Relaxed structures from a DFT study of Ca on Ga's site next to Cl on O's site in Ga2O3 (C2/m)

They can include metastable forms and reference structures, such as a clean host or a free molecule. Learned potentials proposed many of the starting structures, and made any amorphous part.

A periodic cell (CaClGa67O101), relaxed in DD-r2SCAN (26.5% exact exchange):
170
Lattice="-3.3153 -4.5262 -11.2031 -1.3831 -12.0698 5.6015 -10.7797 6.0349 -5.6015" pbc="T T T"
Ga -13.402 1.508 -15.15
O -12.956 -4.527 -13.407
O -12.96 -1.51 -13.394
O -12.93 1.513 -13.395
Ga -10.098 -0.024 -12.852
Ga -10.098 -3.036 -12.846
O -9.101 -4.539 -12.57
O -9.115 -1.53 -12.549
Ga -13.287 -6.037 -12.267
Ga -13.309 -3.02 -12.252
Ga -13.294 0.002 -12.248
O -11.432 -6.035 -11.586
O -5.332 -4.534 -11.563
O -11.436 -3.015 -11.573
O -11.426 -0.009 -11.565
O -13.468 -7.557 -10.867
O -7.369 -6.048 -10.856
O -13.475 -4.514 -10.875
O -13.473 -1.504 -10.855
O -7.381 -3.041 -10.832
Ga -11.642 -10.6 -10.188
Ga -11.641 -7.52 -10.163
Ga -5.491 -6.035 -10.163
Ga -11.606 -4.499 -10.2
Ga -5.486 -3.021 -10.163
Ga -11.61 -1.506 -10.17
Ga -11.603 1.506 -10.167
Ga -8.896 -9.042 -10.029
O -3.592 -6.032 -9.86
O -9.722 -4.505 -9.879
O -9.742 -7.483 -9.845
O -9.721 -1.52 -9.834
O -9.71 1.482 -9.839
Ga -8.693 -5.983 -9.559
Ga -8.721 -3.018 -9.548
Ga -8.747 -0.026 -9.504
O -11.996 -9.09 -9.082
O -12.035 -5.983 -9.077
O -11.951 -12.09 -9.007
O -5.774 -7.541 -9.019
O -5.804 -4.519 -9.03
O -11.963 -3.007 -9.019
O -5.819 -1.52 -9.001
O -11.947 0.003 -9.02
O -11.895 3.031 -9.022
Cl -7.872 -9.202 -8.053
O -8.159 -5.824 -7.866
O -8.257 -2.954 -7.796
O -8.245 0.016 -7.769
O -8.3 -12.114 -7.735
Ga -11.607 -9.1 -7.31
Ga -11.613 -5.979 -7.31
Ga -5.402 -4.521 -7.262
Ga -11.487 -3.004 -7.26
Ga -11.475 0.008 -7.264
Ga -11.46 3.015 -7.258
Ga -5.399 -13.593 -7.247
Ga -5.376 -10.59 -7.237
Ga -5.381 -7.534 -7.224
Ga -5.389 -1.508 -7.239
O -10.781 -7.542 -7.134
O -4.397 -12.099 -6.963
O -10.508 -10.556 -6.989
O -4.416 -9.065 -6.966
O -4.399 -6.017 -6.973
O -10.527 -4.529 -6.987
O -4.402 -3.015 -6.969
O -10.497 -1.498 -6.979
O -10.48 1.507 -6.979
O -10.48 4.523 -6.988
Ga -8.599 -13.647 -6.615
Ga -8.593 -4.459 -6.645
Ga -2.529 -3.02 -6.628
Ga -8.601 -1.482 -6.622
Ga -8.592 1.514 -6.613
Ca -8.777 -7.433 -6.488
Ga -8.677 -10.742 -6.428
O -6.691 -4.476 -5.956
O -6.709 -1.486 -5.952
O -6.717 -13.601 -5.945
O -6.703 -10.642 -5.931
O -12.836 -9.086 -5.94
O -12.841 -6.001 -5.932
O -6.71 1.516 -5.943
O -6.593 -7.547 -5.843
O -2.687 -4.531 -5.256
O -8.757 -2.963 -5.258
O -8.778 -12.169 -5.169
O -8.746 -9.275 -5.151
O -2.673 -1.505 -5.242
O -8.754 0.01 -5.237
O -8.755 3.014 -5.24
O -8.742 -5.767 -5.103
Ga -12.94 -7.54 -4.582
Ga -6.869 -6.018 -4.556
Ga -6.868 -2.998 -4.586
Ga -6.882 0 -4.552
Ga -6.883 3.008 -4.557
Ga -6.839 -12.09 -4.525
Ga -6.859 -9.062 -4.537
O -10.999 -7.54 -4.314
O -11.058 -1.521 -4.26
O -11.045 1.513 -4.269
O -4.973 -15.085 -4.239
O -4.952 -12.083 -4.217
O -4.972 -9.075 -4.197
O -4.985 -6.026 -4.201
O -11.11 -4.498 -4.219
O -4.976 -2.993 -4.238
O -4.989 0.011 -4.23
Ga -4.015 -7.548 -3.961
Ga -4.012 -4.513 -3.978
Ga -10.074 -3.02 -3.966
Ga -3.995 -1.49 -3.959
Ga -10.095 -0.006 -3.96
Ga -10.082 3.022 -3.952
Ga -3.981 -13.591 -3.937
Ga -3.971 -10.571 -3.935
Ga -10.102 -9.091 -3.918
Ga -10.107 -5.984 -3.91
O -7.177 -10.584 -3.383
O -7.257 -7.54 -3.391
O -7.178 -4.485 -3.423
O -7.217 -1.509 -3.407
O -7.229 1.504 -3.404
O -3.525 -13.582 -2.176
O -3.543 -10.563 -2.165
O -9.642 -9.058 -2.172
O -3.556 -7.55 -2.193
O -9.635 -6.031 -2.166
O -3.512 -4.517 -2.236
O -9.621 -3.029 -2.203
O -3.533 -1.503 -2.202
O -3.545 1.481 -2.181
Ga -6.789 -4.514 -1.686
Ga -6.76 -10.556 -1.623
Ga -6.775 -7.529 -1.638
Ga -6.769 -1.523 -1.646
O -11.874 -4.535 -1.367
O -5.784 -12.072 -1.343
O -5.791 -9.036 -1.339
O -5.786 -6.011 -1.346
O -5.775 -3.03 -1.327
Ga -3.861 -6.032 -1.092
Ga -3.85 -3.013 -1.091
Ga -3.909 -12.07 -1.017
Ga -3.902 -9.045 -1.023
Ga -9.982 -7.549 -1.035
Ga -9.982 -4.521 -1.037
Ga -3.893 -0.021 -1.026
O -2.033 -9.034 -0.356
O -8.114 -7.553 -0.359
O -2.017 -6.026 -0.376
O -8.082 -4.522 -0.365
O -2.004 -3.018 -0.369
O -4.036 -4.519 0.248
O -10.163 -6.049 0.342
O -4.079 -10.541 0.375
O -4.065 -7.514 0.381
Ga -2.174 -7.556 1.027
Ga -2.149 -4.528 1.03
Ga -2.211 -10.553 1.053
O -6.436 -6.077 1.322
O -6.377 -9.038 1.391
Ga -5.398 -10.549 1.665
Ga -5.378 -7.537 1.687
O -2.51 -12.085 2.19
O -2.56 -9.046 2.2
O -2.408 -6.059 2.17
Ga -2.079 -12.078 3.954

A periodic cell (CaClGa67O101, charge +2, net moment 2 μB), relaxed in r2SCAN:
170
Lattice="-3.3555 -4.5596 -11.2827 -1.3864 -12.1589 5.6413 -10.8701 6.0794 -5.6413" pbc="T T T"
Ga -13.524 1.51 -15.249
O -13.046 -4.574 -13.493
O -13.059 -1.518 -13.508
O -13.049 1.532 -13.482
Ga -10.169 -3.054 -12.992
Ga -10.174 -0.057 -12.956
O -9.199 -4.57 -12.651
O -9.175 -1.556 -12.652
Ga -13.419 -3.031 -12.368
Ga -13.423 -6.086 -12.347
Ga -13.387 0.005 -12.343
O -11.514 -3.011 -11.699
O -11.511 0.01 -11.653
O -11.52 -6.099 -11.611
O -5.416 -4.569 -11.6
O -13.574 -1.505 -10.951
O -13.574 -7.624 -10.928
O -7.472 -6.089 -10.905
O -13.573 -4.547 -10.942
O -7.453 -3.048 -10.926
Ga -11.646 -7.727 -10.363
Ga -11.669 -4.423 -10.374
Ga -11.703 -1.44 -10.258
Ga -11.683 -10.701 -10.238
Ga -5.576 -6.086 -10.223
Ga -5.571 -3.053 -10.219
Ga -11.676 1.563 -10.248
O -9.801 -4.563 -9.951
O -3.66 -6.079 -9.908
O -9.794 -1.488 -9.912
O -9.763 1.547 -9.933
O -9.799 -7.626 -9.812
Ga -8.836 -3.024 -9.709
Ga -8.764 -9.156 -9.627
Ga -8.804 -6.078 -9.616
Ga -8.778 0.023 -9.622
O -12.067 -12.189 -9.074
O -12.045 -9.165 -9.115
O -5.925 -7.603 -9.068
O -5.955 -4.567 -9.052
O -12.061 -2.968 -9.14
O -5.934 -1.537 -9.062
O -12.053 0.062 -9.09
O -11.999 3.077 -9.076
Cl -12.239 -6.073 -8.79
O -8.284 -12.19 -7.854
O -8.202 -9.196 -7.878
O -8.338 -3 -7.892
O -8.311 0.023 -7.85
O -8.402 -6.097 -7.818
Ga -11.619 -2.874 -7.371
Ga -5.445 -13.674 -7.295
Ga -5.455 -10.649 -7.313
Ga -11.643 -9.245 -7.343
Ga -5.385 -7.606 -7.32
Ga -5.385 -4.569 -7.316
Ga -5.442 -1.514 -7.292
Ga -11.591 0.098 -7.316
Ga -11.578 3.085 -7.291
O -10.248 -4.108 -7.248
O -4.449 -12.161 -7.018
O -10.566 -10.704 -7.043
O -4.444 -9.139 -7.028
O -10.402 -7.905 -7.018
O -4.418 -6.084 -7.02
O -4.463 -3.037 -7
O -10.585 -1.4 -7.036
O -10.569 1.581 -7.02
O -10.562 4.588 -7.031
Ga -8.652 -13.697 -6.695
Ga -8.657 -10.689 -6.69
Ga -8.493 -7.699 -6.724
Ga -2.565 -3.036 -6.665
Ga -8.663 1.553 -6.719
Ga -8.501 -4.537 -6.637
Ga -8.706 -1.444 -6.639
Ca -11.081 -5.93 -6.462
O -6.776 -13.698 -5.989
O -6.767 -10.657 -5.99
O -12.909 -9.108 -6.008
O -6.723 -7.583 -6.001
O -6.722 -4.573 -6
O -12.883 -3.062 -6.029
O -6.798 -1.526 -6.01
O -6.792 1.532 -6.011
O -13.098 -6.076 -5.834
O -8.828 -12.172 -5.285
O -8.787 -9.138 -5.291
O -8.86 -6.062 -5.306
O -2.699 -4.548 -5.284
O -8.791 -3.015 -5.273
O -2.776 -1.575 -5.25
O -8.841 0.017 -5.28
O -8.842 3.044 -5.3
Ga -6.942 -12.175 -4.592
Ga -6.92 -9.15 -4.568
Ga -13.178 -7.555 -4.556
Ga -6.894 -6.093 -4.587
Ga -6.943 -3.017 -4.561
Ga -6.961 0.005 -4.602
Ga -6.952 3.028 -4.604
O -11.105 -7.529 -4.442
O -11.116 -4.627 -4.396
O -5.048 -15.219 -4.27
O -5.03 -12.172 -4.274
O -5.025 -9.111 -4.278
O -5.011 -6.083 -4.259
O -11.15 -1.539 -4.291
O -11.167 1.515 -4.268
O -5.063 -3.061 -4.229
O -5.069 -0.003 -4.249
Ga -4.058 -13.701 -3.97
Ga -4.051 -10.64 -3.984
Ga -10.161 -9.093 -4.018
Ga -4.013 -7.604 -3.98
Ga -4.022 -4.559 -3.977
Ga -10.174 -3.063 -4.001
Ga -4.091 -1.527 -3.953
Ga -10.181 -0.008 -3.978
Ga -10.178 3.037 -3.994
Ga -10.062 -6.077 -3.857
O -7.317 -7.595 -3.453
O -7.32 -4.58 -3.454
O -7.322 1.517 -3.456
O -7.289 -10.655 -3.428
O -7.307 -1.511 -3.422
O -3.645 -13.695 -2.187
O -3.653 -10.625 -2.196
O -9.712 -9.075 -2.242
O -3.547 -7.604 -2.208
O -3.571 -4.554 -2.202
O -9.719 -3.064 -2.219
O -3.597 -1.532 -2.187
O -3.575 1.5 -2.201
O -9.655 -6.082 -2.133
Ga -6.824 -10.634 -1.653
Ga -6.846 -7.596 -1.671
Ga -6.811 -4.578 -1.694
Ga -6.832 -1.526 -1.658
O -5.856 -9.101 -1.381
O -5.83 -6.091 -1.389
O -11.96 -4.554 -1.385
O -5.853 -12.156 -1.346
O -5.861 -3.051 -1.328
Ga -3.918 -6.086 -1.057
Ga -3.95 -12.155 -1.042
Ga -3.947 -9.115 -1.04
Ga -10.063 -7.612 -1.005
Ga -10.079 -4.557 -1.017
Ga -3.931 -3.048 -1.036
Ga -3.933 -0.012 -1.045
O -8.167 -7.606 -0.352
O -2.039 -6.063 -0.364
O -8.15 -4.591 -0.387
O -2.043 -3.027 -0.35
O -4.156 -10.57 0.384
O -4.077 -7.602 0.352
O -10.224 -6.084 0.369
O -4.094 -4.558 0.352
Ga -2.187 -7.607 1.028
Ga -2.205 -4.566 1.048
Ga -2.31 -10.664 1.103
O -6.448 -9.111 1.395
O -6.417 -6.1 1.374
Ga -5.474 -10.637 1.679
Ga -5.413 -7.618 1.658
O -2.515 -9.123 2.202
O -2.54 -6.095 2.192
O -2.593 -12.155 2.301
Ga -2.101 -12.145 4.05

A periodic cell (CaClGa67O101), relaxed in r2SCAN:
170
Lattice="-3.3555 -4.5596 -11.2827 -1.3864 -12.1589 5.6413 -10.8701 6.0794 -5.6413" pbc="T T T"
Ga -13.525 1.52 -15.255
O -13.065 -4.56 -13.502
O -13.068 -1.521 -13.488
O -13.039 1.524 -13.489
Ga -10.193 -3.057 -12.94
Ga -10.193 -0.022 -12.946
O -9.187 -4.571 -12.662
O -9.202 -1.54 -12.641
Ga -13.406 -6.082 -12.356
Ga -13.429 -3.043 -12.341
Ga -13.413 0.002 -12.336
O -11.535 -6.079 -11.667
O -11.539 -3.037 -11.653
O -5.388 -4.567 -11.642
O -11.529 -0.009 -11.645
O -13.594 -4.547 -10.955
O -13.586 -7.612 -10.947
O -7.44 -6.093 -10.935
O -7.452 -3.063 -10.911
O -13.592 -1.515 -10.935
Ga -11.745 -10.677 -10.26
Ga -11.708 -4.534 -10.272
Ga -11.743 -7.576 -10.236
Ga -5.546 -6.079 -10.234
Ga -5.541 -3.042 -10.234
Ga -11.713 -1.518 -10.241
Ga -11.706 1.516 -10.238
Ga -8.977 -9.109 -10.096
O -9.831 -7.537 -9.91
O -3.631 -6.076 -9.929
O -9.81 -4.539 -9.947
O -9.809 -1.531 -9.903
O -9.799 1.493 -9.909
Ga -8.771 -6.026 -9.622
Ga -8.802 -3.04 -9.615
Ga -8.828 -0.026 -9.57
O -12.064 -12.179 -9.072
O -12.111 -9.157 -9.146
O -5.837 -7.596 -9.083
O -12.148 -6.028 -9.142
O -5.869 -4.551 -9.094
O -12.076 -3.029 -9.085
O -5.885 -1.531 -9.065
O -12.06 0.002 -9.084
O -12.008 3.053 -9.086
Cl -7.944 -9.266 -8.107
O -8.225 -5.876 -7.918
O -8.321 -2.977 -7.852
O -8.365 -12.201 -7.789
O -8.309 0.016 -7.825
Ga -11.707 -9.165 -7.364
Ga -11.712 -6.025 -7.364
Ga -5.427 -10.668 -7.291
Ga -5.433 -7.589 -7.275
Ga -5.453 -4.554 -7.315
Ga -11.585 -3.028 -7.314
Ga -5.439 -1.519 -7.292
Ga -11.572 0.006 -7.318
Ga -11.558 3.036 -7.311
O -10.869 -7.598 -7.189
O -4.44 -12.188 -7.014
O -10.599 -10.632 -7.042
O -4.46 -9.132 -7.018
O -4.443 -6.062 -7.025
O -10.617 -4.564 -7.039
O -4.445 -3.037 -7.02
O -10.586 -1.511 -7.031
O -10.57 1.517 -7.032
O -10.569 4.556 -7.042
Ga -8.674 -13.746 -6.664
Ga -8.668 -4.494 -6.696
Ga -2.557 -3.042 -6.676
Ga -8.676 -1.494 -6.672
Ga -8.667 1.524 -6.661
Ga -8.754 -10.817 -6.476
Ca -8.857 -7.488 -6.531
O -6.776 -13.7 -5.985
O -6.762 -10.717 -5.97
O -12.942 -9.152 -5.979
O -12.947 -6.046 -5.972
O -6.752 -4.512 -5.997
O -6.769 -1.498 -5.992
O -6.769 1.526 -5.983
O -6.655 -7.602 -5.884
O -2.716 -4.565 -5.295
O -8.831 -2.986 -5.298
O -2.701 -1.517 -5.281
O -8.829 0.01 -5.277
O -8.83 3.037 -5.279
O -8.853 -12.258 -5.207
O -8.821 -9.34 -5.189
O -8.817 -5.811 -5.141
Ga -6.897 -12.179 -4.555
Ga -6.918 -9.13 -4.569
Ga -13.046 -7.596 -4.612
Ga -6.929 -6.063 -4.587
Ga -6.927 -3.021 -4.616
Ga -6.94 0 -4.584
Ga -6.942 3.03 -4.588
O -5.017 -15.196 -4.267
O -11.088 -7.596 -4.347
O -5.021 -3.016 -4.265
O -11.148 -1.532 -4.289
O -5.033 0.011 -4.257
O -11.133 1.524 -4.298
O -4.995 -12.172 -4.245
O -5.016 -9.142 -4.224
O -5.029 -6.071 -4.229
O -11.201 -4.532 -4.248
Ga -4.017 -13.69 -3.962
Ga -4.007 -10.649 -3.96
Ga -4.051 -7.603 -3.987
Ga -4.048 -4.547 -4.003
Ga -10.157 -3.043 -3.993
Ga -4.031 -1.501 -3.985
Ga -10.177 -0.007 -3.986
Ga -10.164 3.045 -3.977
Ga -10.185 -9.159 -3.943
Ga -10.19 -6.029 -3.936
O -7.245 -10.662 -3.407
O -7.327 -7.596 -3.417
O -7.245 -4.519 -3.446
O -7.286 -1.52 -3.432
O -7.299 1.515 -3.429
O -3.532 -4.55 -2.252
O -3.546 -13.682 -2.19
O -3.564 -10.64 -2.18
O -9.709 -9.126 -2.187
O -3.576 -7.606 -2.208
O -9.703 -6.076 -2.182
O -9.69 -3.052 -2.219
O -3.553 -1.513 -2.217
O -3.566 1.492 -2.196
Ga -6.83 -7.584 -1.653
Ga -6.841 -4.547 -1.698
Ga -6.823 -1.533 -1.661
Ga -6.814 -10.634 -1.637
O -5.83 -12.161 -1.354
O -5.832 -6.057 -1.357
O -11.968 -4.569 -1.379
O -5.838 -9.102 -1.35
O -5.82 -3.05 -1.338
Ga -3.892 -6.076 -1.101
Ga -3.881 -3.035 -1.1
Ga -3.94 -12.159 -1.025
Ga -3.934 -9.111 -1.032
Ga -10.061 -7.605 -1.044
Ga -10.061 -4.555 -1.047
Ga -3.924 -0.021 -1.034
O -2.049 -9.101 -0.356
O -8.177 -7.609 -0.36
O -2.032 -6.071 -0.376
O -8.146 -4.556 -0.366
O -2.019 -3.041 -0.368
O -4.067 -4.552 0.248
O -10.241 -6.094 0.341
O -4.11 -10.619 0.376
O -4.096 -7.569 0.381
Ga -2.189 -7.611 1.035
Ga -2.161 -4.561 1.039
Ga -2.227 -10.631 1.062
O -6.485 -6.121 1.338
O -6.424 -9.105 1.403
Ga -5.438 -10.627 1.679
Ga -5.416 -7.593 1.701
O -2.535 -12.174 2.205
O -2.586 -9.112 2.216
O -2.429 -6.104 2.184
Ga -2.09 -12.167 3.98
Ga -2.095 -9.134 3.982

A periodic cell (CaClGa67O101, charge +2, net moment 2 μB), relaxed in HSEsol:
170
Lattice="-3.3306 -4.5281 -11.1936 -1.3762 -12.0749 5.5968 -10.7897 6.0374 -5.5968" pbc="T T T"
Ga -13.423 1.502 -15.129
O -12.95 -4.543 -13.385
O -12.963 -1.505 -13.402
O -12.947 1.526 -13.374
Ga -10.092 -3.035 -12.891
Ga -10.096 -0.06 -12.853
O -9.13 -4.539 -12.551
O -9.105 -1.547 -12.55
Ga -13.315 -3.01 -12.27
Ga -13.323 -6.045 -12.248
Ga -13.282 0.007 -12.245
O -11.429 -2.99 -11.607
O -11.425 0.011 -11.561
O -11.436 -6.059 -11.52
O -5.378 -4.536 -11.506
O -13.47 -4.518 -10.855
O -13.47 -1.496 -10.866
O -13.472 -7.571 -10.842
O -7.418 -6.048 -10.815
O -7.399 -3.026 -10.837
Ga -11.559 -7.672 -10.29
Ga -11.586 -4.395 -10.294
Ga -11.595 -10.629 -10.165
Ga -11.617 -1.429 -10.18
Ga -11.592 1.552 -10.163
Ga -5.536 -6.042 -10.14
Ga -5.531 -3.029 -10.136
O -9.733 -4.539 -9.883
O -9.691 1.534 -9.858
O -3.633 -6.035 -9.828
O -9.724 -1.479 -9.836
O -9.736 -7.576 -9.721
Ga -8.703 -9.092 -9.551
Ga -8.781 -3.009 -9.64
Ga -8.745 -6.041 -9.542
Ga -8.714 0.02 -9.548
O -11.955 -9.102 -9.051
O -11.972 -2.948 -9.072
O -11.973 -12.105 -9.005
O -5.877 -7.549 -8.993
O -5.911 -4.535 -8.979
O -5.888 -1.524 -8.992
O -11.963 0.061 -9.017
O -11.901 3.058 -9.004
Cl -12.153 -6.034 -8.718
O -8.23 -12.102 -7.792
O -8.159 -9.125 -7.812
O -8.36 -6.063 -7.752
O -8.314 -2.993 -7.825
O -8.256 0.018 -7.787
Ga -5.413 -10.574 -7.252
Ga -11.595 -9.204 -7.293
Ga -5.333 -7.552 -7.26
Ga -5.34 -4.537 -7.258
Ga -11.533 -2.847 -7.316
Ga -11.508 0.101 -7.255
Ga -5.404 -13.579 -7.234
O -10.148 -4.059 -7.216
Ga -5.402 -1.501 -7.236
Ga -11.492 3.065 -7.229
O -4.416 -12.076 -6.959
O -10.494 -10.625 -6.987
O -4.406 -9.078 -6.97
O -4.377 -6.039 -6.963
O -10.51 -1.386 -6.974
O -10.491 1.572 -6.961
O -10.485 4.558 -6.969
O -10.354 -7.847 -6.944
O -4.43 -3.014 -6.945
Ga -8.411 -7.644 -6.665
Ga -8.599 1.541 -6.667
Ga -8.586 -13.601 -6.641
Ga -8.594 -10.61 -6.639
Ga -8.431 -4.519 -6.573
Ga -2.551 -3.012 -6.606
Ga -8.648 -1.435 -6.58
Ca -11.001 -5.851 -6.411
O -12.821 -9.046 -5.955
O -6.661 -7.526 -5.95
O -6.667 -4.545 -5.952
O -12.783 -3.044 -5.981
O -6.753 -1.52 -5.965
O -6.743 1.52 -5.966
O -6.729 -13.601 -5.942
O -6.719 -10.579 -5.942
O -12.998 -6.031 -5.789
O -8.723 -9.064 -5.256
O -8.794 -6.023 -5.268
O -8.776 3.023 -5.259
O -8.764 -12.083 -5.245
O -2.677 -4.517 -5.241
O -8.725 -3 -5.23
O -2.75 -1.562 -5.207
O -8.775 0.016 -5.237
Ga -6.892 -12.091 -4.554
Ga -6.91 0.004 -4.568
Ga -6.901 3.006 -4.571
Ga -6.869 -9.089 -4.53
Ga -13.072 -7.5 -4.522
Ga -6.834 -6.053 -4.546
Ga -6.889 -2.996 -4.527
O -11.015 -7.479 -4.443
O -11.031 -4.596 -4.366
O -11.066 -1.529 -4.257
O -5.011 -15.113 -4.237
O -4.994 -12.088 -4.243
O -4.986 -9.049 -4.244
O -4.968 -6.043 -4.223
O -5.023 -3.039 -4.198
O -5.032 -0.004 -4.218
O -11.086 1.505 -4.233
Ga -4.02 -10.568 -3.954
Ga -10.089 -9.031 -3.991
Ga -10.099 -3.043 -3.969
Ga -10.103 3.018 -3.965
Ga -4.028 -13.605 -3.94
Ga -3.979 -7.554 -3.947
Ga -3.99 -4.527 -3.943
Ga -4.059 -1.516 -3.921
Ga -10.107 -0.006 -3.946
Ga -9.993 -6.043 -3.832
O -7.235 -10.582 -3.401
O -7.26 -7.544 -3.426
O -7.26 -4.549 -3.429
O -7.249 -1.502 -3.396
O -7.264 1.506 -3.431
O -3.616 -13.601 -2.17
O -3.624 -10.552 -2.179
O -9.649 -9.012 -2.227
O -3.517 -7.553 -2.187
O -3.544 -4.522 -2.18
O -9.651 -3.045 -2.2
O -3.572 -1.521 -2.167
O -3.551 1.491 -2.183
O -9.59 -6.043 -2.12
Ga -6.792 -7.545 -1.657
Ga -6.756 -4.547 -1.681
Ga -6.77 -10.561 -1.639
Ga -6.779 -1.517 -1.644
O -5.809 -9.039 -1.368
O -5.783 -6.05 -1.379
O -11.871 -4.522 -1.369
O -5.807 -12.073 -1.332
O -5.815 -3.03 -1.316
Ga -3.916 -12.072 -1.035
Ga -3.913 -9.054 -1.029
Ga -9.989 -7.561 -0.998
Ga -3.887 -6.044 -1.046
Ga -10.004 -4.528 -1.009
Ga -3.902 -3.027 -1.024
Ga -3.903 -0.011 -1.034
O -8.108 -7.555 -0.353
O -2.026 -6.02 -0.357
O -8.09 -4.562 -0.388
O -2.029 -3.005 -0.344
O -4.122 -10.496 0.382
O -4.044 -7.551 0.35
O -10.147 -6.043 0.364
O -4.064 -4.526 0.352
Ga -2.171 -7.553 1.021
Ga -2.191 -4.533 1.043
Ga -2.293 -10.59 1.095
O -6.401 -9.049 1.381
O -6.37 -6.058 1.358
Ga -5.374 -7.565 1.641
Ga -5.435 -10.565 1.665
O -2.49 -9.06 2.186
O -2.518 -6.053 2.177
O -2.563 -12.071 2.282
Ga -2.086 -12.059 4.022

A periodic cell (CaClGa67O101, charge +1, net moment 1 μB), relaxed in HSEsol:
170
Lattice="-3.3306 -4.5281 -11.1936 -1.3762 -12.0749 5.5968 -10.7897 6.0374 -5.5968" pbc="T T T"
Ga -13.419 -1.501 -15.137
Ga -13.417 1.509 -15.132
O -12.971 -4.527 -13.394
O -12.968 -1.51 -13.38
O -12.935 1.516 -13.38
Ga -10.112 -3.038 -12.83
Ga -10.11 -0.023 -12.844
O -9.119 -4.547 -12.539
O -9.128 -1.531 -12.536
Ga -13.321 -6.032 -12.252
Ga -13.327 -3.019 -12.245
Ga -13.296 0.002 -12.237
O -11.453 -6.036 -11.57
O -11.454 -3.02 -11.556
O -11.435 -0.011 -11.55
O -5.35 -4.541 -11.543
O -13.505 -7.563 -10.859
O -7.373 -6.057 -10.882
O -13.507 -4.517 -10.871
O -7.402 -3.056 -10.821
O -13.484 -1.509 -10.85
Ga -11.656 -10.609 -10.185
Ga -11.684 -7.535 -10.162
Ga -5.491 -6.042 -10.166
Ga -11.649 -4.498 -10.198
Ga -11.622 -1.509 -10.159
Ga -11.614 1.503 -10.157
Ga -5.521 -3.034 -10.148
Ga -8.901 -9.068 -10.007
O -9.776 -7.511 -9.858
O -9.752 -4.501 -9.854
O -3.608 -6.03 -9.839
O -9.733 -1.528 -9.815
O -9.727 1.477 -9.831
Ga -8.774 -6.005 -9.744
Ga -8.728 -3.018 -9.522
Ga -8.761 -0.028 -9.496
O -12.026 -9.101 -9.082
O -12.062 -5.988 -9.081
O -11.972 -12.094 -9.001
O -5.829 -7.523 -9.002
O -5.894 -4.553 -9.001
O -11.98 -3.014 -9.01
O -5.857 -1.535 -8.989
O -11.965 -0.002 -9.011
O -11.895 3.035 -9.017
Cl -7.899 -9.156 -8.022
O -8.317 -5.816 -7.923
O -8.28 -2.967 -7.761
O -8.246 0.023 -7.763
O -8.298 -12.117 -7.731
Ga -11.613 -9.107 -7.316
Ga -11.645 -5.997 -7.318
Ga -5.379 -4.516 -7.253
Ga -11.489 -3.016 -7.258
Ga -11.489 0.001 -7.256
Ga -5.421 -13.596 -7.241
Ga -5.398 -10.591 -7.237
O -10.768 -7.542 -7.192
Ga -5.375 -7.538 -7.215
Ga -5.402 -1.507 -7.232
Ga -11.467 3.012 -7.25
O -4.418 -12.099 -6.963
O -10.513 -10.558 -6.987
O -4.427 -9.07 -6.965
O -4.395 -6.019 -6.966
O -10.504 -4.563 -7.007
O -4.404 -3.01 -6.963
O -10.505 -1.508 -6.966
O -10.493 1.501 -6.968
O -10.49 4.524 -6.981
Ga -8.61 -13.651 -6.61
Ga -2.523 -3.017 -6.625
Ga -8.612 -1.456 -6.614
Ga -8.604 1.52 -6.601
Ga -8.632 -4.373 -6.516
Ga -8.684 -10.751 -6.43
Ca -8.847 -7.482 -6.367
O -6.724 -4.502 -5.986
O -6.735 -13.613 -5.934
O -6.721 -10.636 -5.925
O -12.831 -9.08 -5.937
O -6.634 -7.521 -5.87
O -12.846 -6.005 -5.931
O -6.723 -1.494 -5.941
O -6.721 1.515 -5.931
O -2.683 -4.529 -5.257
O -8.786 -12.181 -5.168
O -8.771 -2.932 -5.215
O -2.67 -1.506 -5.245
O -8.767 0.018 -5.231
O -8.765 3.018 -5.233
O -8.756 -9.303 -5.125
O -8.758 -5.741 -5.106
Ga -12.94 -7.544 -4.582
Ga -6.864 -6.021 -4.555
Ga -6.863 -2.981 -4.564
Ga -6.86 -12.104 -4.518
Ga -6.869 -9.079 -4.53
Ga -6.889 0.012 -4.547
Ga -6.891 3.01 -4.548
O -10.974 -7.54 -4.355
O -11.081 -1.501 -4.252
O -11.071 1.526 -4.254
O -5.005 -15.108 -4.218
O -4.975 -12.095 -4.216
O -4.987 -9.074 -4.209
O -4.985 -6.032 -4.212
O -11.115 -4.485 -4.235
O -4.978 -3 -4.247
O -4.997 0.008 -4.222
Ga -4.014 -7.555 -3.96
Ga -4.009 -4.521 -3.982
Ga -3.997 -1.492 -3.969
Ga -10.11 0.01 -3.953
Ga -4.011 -13.605 -3.932
Ga -3.999 -10.58 -3.935
Ga -10.12 -9.105 -3.895
Ga -10.128 -5.972 -3.895
Ga -10.11 -2.996 -3.932
O -7.187 -10.596 -3.377
O -7.272 -7.54 -3.405
O -7.175 -4.484 -3.432
O -7.23 -1.499 -3.408
O -7.238 1.506 -3.395
O -3.52 -13.586 -2.179
O -3.545 -10.571 -2.17
O -9.643 -9.059 -2.16
O -3.551 -7.557 -2.195
O -9.638 -6.03 -2.163
O -3.504 -4.527 -2.241
O -9.622 -3.024 -2.187
O -3.519 -1.505 -2.214
O -3.537 1.485 -2.184
Ga -6.792 -4.513 -1.685
Ga -6.786 -1.52 -1.654
Ga -6.764 -10.561 -1.618
Ga -6.781 -7.532 -1.646
O -5.79 -6.013 -1.351
O -11.884 -4.532 -1.366
O -5.79 -12.08 -1.338
O -5.795 -9.038 -1.347
O -5.778 -3.021 -1.332
Ga -3.864 -6.041 -1.096
Ga -3.845 -3.024 -1.118
Ga -3.885 -0.017 -1.054
Ga -3.913 -12.076 -1.021
Ga -3.903 -9.053 -1.03
Ga -9.987 -7.55 -1.027
Ga -9.993 -4.522 -1.032
O -2.025 -9.05 -0.361
O -8.118 -7.555 -0.36
O -2.023 -6.03 -0.372
O -8.092 -4.524 -0.368
O -2.007 -3.018 -0.364
O -4.038 -4.516 0.24
O -10.168 -6.051 0.337
O -4.076 -10.55 0.367
O -4.065 -7.524 0.368
Ga -2.214 -10.552 1.05
Ga -2.183 -7.551 1.024
Ga -2.164 -4.525 1.032
O -6.435 -6.09 1.326
O -6.376 -9.045 1.387
Ga -5.398 -10.555 1.656
Ga -5.372 -7.549 1.683
O -2.49 -12.091 2.182
O -2.565 -9.046 2.193
O -2.444 -6.051 2.167
Ga -2.07 -12.083 3.953
